formula & symmetry & system & experiment & theory & remark & result \\
\hline
NiAg$_{2}$In$_{4}$ & R$\bar{3}$m, rhombohedral & - & - & GGA-PBEsol & - & lowest zone-centre optic mode frequency (negative when imaginary) 65.36 cm⁻¹ \\
LiCdInSe3 & Cm & - & - & HSE06 hybrid DFT & - & computed direct gap E$_{g}$,dir 2.033 eV \\
CdO (cadmium oxide) & I4/m, tetragonal & - & CdO (Fm-3m): optical gap = 2.5 eV (direct) & HISS & - & computed electronic band gap 2.33 eV \\
BaPdLiGa & R3m, rhombohedral & keeping the BaPdCuGa lattice & - & r2SCAN meta-GGA & - & average DOS within approximately ±0.2 eV of the Fermi level 0.725 states/eV per atom; Fermi-surface average of v$_{F}$ 3.533 10⁵ m/s \\
HfNb$_{2}$Mn & Immm, orthorhombic & - & - & r²SCAN+rVV10 & - & average DOS within approximately ±0.2 eV of the Fermi level 0.750 states/eV per atom; Fermi-surface average of v$_{F}$ 4.133 10⁵ m/s \\
CaMg$_{2}$Ag$_{2}$ & I4/mmm, tetragonal & -1% (100) biaxial strain & - & r2SCAN meta-GGA & doubtful: the k-mesh, or the interpolation on it, may be too coarse & total energy per atom referenced to zero strain 0.991 meV atom⁻¹; average in-plane stress (σ$_{xx}$ + σ$_{yy}$)/2 (tensile > 0) -0.545 GPa \\
Y$_{8}$Ru$_{2}$CoNi & P422, tetragonal & - & - & r2SCAN meta-GGA & - & crystallographic density D$_{x}$ 5.929 g cm⁻³; nearest-neighbor distance averaged over all atoms 2.924 angstrom; unit cell dimension a 6.815 angstrom; lattice constant c 6.217 angstrom; average distance from Co to its 10 nearest neighbors 2.954 angstrom; average distance from Ni to its 10 nearest neighbors 2.996 angstrom \\
AuCrS2 & R-3m, #166 & +2% (10-10) biaxial strain & - & PBEsol+U & - & magnetic moment 0.00 μ_B/atom \\